Simulation summary

| compound | space group | method | remark | energy of mixing from ScSe and PbSe in the Fm-3m structure [meV/atom] |
|---|---|---|---|---|
| ScPb3Se4 | No. 221 | vdW-DF-cx | doubtful: it includes the strain energy of another functional's geometry | 165.3 |
| ScPbSe2 | P4/mmm | vdW-DF-cx | doubtful: it includes the strain energy of another functional's geometry | 242.8 |